- Tl2HgGeTe4 [I-42m]: r²SCAN+rVV10 wavenumber of the softest optical phonon 22 cm^-1, ω_max(Γ) with LO–TO splitting 223 cm^-1
- zirconium dibromide [C2/m]: r²SCAN+rVV10 wavenumber of the softest optical phonon 90 cm^-1, ω_max(Γ) with LO–TO splitting 268 cm^-1
- RbNaSc2O4 [P2/m]: r²SCAN+rVV10 wavenumber of the softest optical phonon 57 cm^-1, ω_max(Γ) with LO–TO splitting 627 cm^-1, local-mode frequency of sodium with the rest of the lattice clamped 141 cm^-1
- HgHfS3 [C2/m]: r²SCAN+rVV10 wavenumber of the softest optical phonon -30 cm^-1, ω_max(Γ) with LO–TO splitting 411 cm^-1
- CaCu2S2 [P-3m1]: r²SCAN+rVV10 wavenumber of the softest optical phonon 76 cm^-1, ω_max(Γ) with LO–TO splitting 334 cm^-1, in-phase vibration frequency of Cu and its periodic replicas 107 cm^-1
- TeCl [R-3m]: r²SCAN+D4 wavenumber of the softest optical phonon -81 cm^-1, ω_max(Γ) with LO–TO splitting 240 cm^-1
- NaTaOCl4 [C2]: r²SCAN+rVV10 wavenumber of the softest optical phonon 32 cm^-1, ω_max(Γ) with LO–TO splitting 794 cm^-1
- Rb2ZrBr2Cl4 [I4/m]: r²SCAN+rVV10 wavenumber of the softest optical phonon 32 cm^-1, ω_max(Γ) with LO–TO splitting 351 cm^-1